Simulation summary

tetragonal Al2SnTe [I-42d, tetragonal] by hybrid DFT (HSE06) → V/N 30.3 Å³/atom